Calculated properties

- gas-phase dissociation TiMeF2⁺ → TiF2⁺ + CH3: ωB97M-V//ωB97X-D3(BJ) (remark: not checked against measurements) dissociation energy at 0 K 2.19 eV
- rearranged TiH2F2⁺ → TiHF2 + H⁺ (gas phase): ωB97M-V//ωB97X-D3(BJ) (remark: not checked against measurements) dissociation energy at 0 K 7.72 eV
- the gas-phase dissociation MgEt(OH)⁺ → Mg(OH)⁺ + C2H5: ωB97M-V//ωB97X-D3(BJ) (remark: not checked against measurements) dissociation energy at 0 K 1.54 eV
- gas-phase dissociation BMe(OH)⁺ → B(OH) + CH3⁺: ωB97M-V//ωB97X-D3(BJ) (remark: not checked against measurements) dissociation energy at 0 K 5.98 eV
- gas-phase dissociation GeEtCl2⁺ → GeEtCl⁺ + Cl: ωB97M-V//ωB97X-D3(BJ) (remark: not checked against measurements) dissociation energy at 0 K 3.59 eV
- the gas-phase dissociation HfCl2(NEt2)⁺ (rearranged) → HfCl(NEt2)⁺ (rearranged) + Cl: ωB97M-V//ωB97X-D3(BJ) (remark: not checked against measurements) dissociation energy at 0 K 5.01 eV
- gas-phase dissociation MoMe(CO)2⁺ → Mo(CO)2 + CH3⁺: ωB97M-V//ωB97X-D3(BJ) (remark: not checked against measurements; a ground state's spin is unsure) dissociation energy at 0 K 5.34 eV
- gas-phase dissociation MoMe5⁺ (rearranged) → MoMe4 + CH3⁺: ωB97M-V//ωB97X-D3(BJ) (remark: not checked against measurements) dissociation energy at 0 K 4.52 eV
- gas-phase dissociation dmap⁻ → (CH3)2NCH2CHO + CH3⁻, parent molecule: 1-dimethylamino-2-propoxyl radical: ωB97M-V//ωB97X-D3(BJ) (remark: not checked against measurements) dissociation energy at 0 K 2.19 eV
- gas-phase dissociation InMe(NCO)⁻ → InMe + NCO⁻: ωB97M-V//ωB97X-D3(BJ) (remark: not checked against measurements) dissociation energy at 0 K 1.33 eV
- gas-phase dissociation V(OMe)2⁺ → V(OMe)⁺ + OCH3: ωB97M-V//ωB97X-D3(BJ) (remark: not checked against measurements) dissociation energy at 0 K 4.04 eV
- gas-phase dissociation CH2ClCH2Cl⁻ (in loosely held pieces) → CH2ClCHCl⁻ (as loosely held pieces) + H, parent molecule: 1,2-dichloroethane: ωB97M-V//ωB97X-D3(BJ) (remark: not checked against measurements) dissociation energy at 0 K 1.52 eV
- dissociation of gas-phase HCOF⁺ into FCO⁺ and H: ωB97M-V//ωB97X-D3(BJ) (remark: not checked against measurements) dissociation energy at 0 K 1.42 eV
- gas-phase dissociation GaCl2(OiPr)⁺ → GaCl(OiPr)⁺ + Cl: ωB97M-V//ωB97X-D3(BJ) (remark: not checked against measurements; the ion is at best metastable) dissociation energy at 0 K 2.01 eV
- the gas-phase dissociation AlMe(Me-amd)⁻ → Al(Me-amd) + CH3⁻, Me-amd: N,N'-dimethylacetamidinato: ωB97M-V//ωB97X-D3(BJ) (remark: not checked against measurements) dissociation energy at 0 K 2.29 eV
- gas-phase dissociation ZnH(NMe2)⁻ → Zn(NMe2) + H⁻: ωB97M-V//ωB97X-D3(BJ) (remark: not checked against measurements; the ion is at best metastable) dissociation energy at 0 K 2.51 eV
- gas-phase dissociation Zr(MeCp)2Me(OMe)⁻ → Zr(MeCp)Me(OMe)⁻ + MeCp: ωB97M-V//ωB97X-D3(BJ) (remark: not checked against measurements; the ion is at best metastable) dissociation energy at 0 K 3.75 eV
- the gas-phase dissociation As(SiH3)3⁻ → As(SiH3)2⁻ + SiH3: ωB97M-V//ωB97X-D3(BJ) (remark: not checked against measurements) dissociation energy at 0 K 0.74 eV
- gas-phase dissociation Fe(dmbd)⁻ → Fe⁻ + dmbd, dmbd: 2,3-dimethylbutadiene: ωB97M-V//ωB97X-D3(BJ) (remark: not checked against measurements; a ground state's spin is unsure; the ion may have a lower form) dissociation energy at 0 K 1.03 eV
- gas-phase dissociation n-C4F9⁻ → 1-C4F8⁻ + F, parent molecule: nonafluorobutyl radical: ωB97M-V//ωB97X-D3(BJ) (remark: not checked against measurements) dissociation energy at 0 K 4.19 eV
- gas-phase dissociation Te(SiMe3)F⁺ → Te(SiMe3)⁺ + F: ωB97M-V//ωB97X-D3(BJ) (remark: not checked against measurements) dissociation energy at 0 K 3.37 eV
- gas-phase dissociation PH(tBu)⁻ → PH + tBu⁻: ωB97M-V//ωB97X-D3(BJ) (remark: not checked against measurements) dissociation energy at 0 K 3.85 eV
- gas-phase dissociation SiCl4(PMe3)⁻ → SiCl3(PMe3) + Cl⁻: ωB97M-V//ωB97X-D3(BJ) (remark: not checked against measurements) dissociation energy at 0 K 1.32 eV
- SbH2Br⁻(g) → SbHBr⁻(g) + H(g): ωB97M-V//ωB97X-D3(BJ) (remark: not checked against measurements) dissociation energy at 0 K 2.09 eV